bond cleavage in CH3OH* to yield CH2OH* and H* on Rh(111) with an acetylacetonate adlayer of 1.9 ligands nm⁻², 1.57 nm² cell, acac: acetylacetonate; optB88-vdW//rev-vdW-DF2 (remark: the same calculation in rev-vdW-DF2 missed its lab check on clean surfaces' barriers; the barrier may be too high, as the path starts above the reactants' lowest state; the clean surface's cell may differ in width); energy of the transition state less that on the clean surface, both relative to the gas: -0.26 eV
Si3H8* + Cl* → SiH3SiH2SiH2* + HCl* on Si-terminated NbSi2(10-12) with a Cl precoverage of 9.1 per nm², 1.53 nm² cell; RPBE//rev-vdW-DF2 (remark: the layer has a lower arrangement that the search missed; the barrier may be too high, as the path starts above the reactants' lowest state; the surface itself rearranges; the search may have missed a lower arrangement of the layer; may include a further rebuilding of the surface; it binds differently on the clean surface); energy of the transition state less that on the clean surface, both relative to the gas: 2.24 eV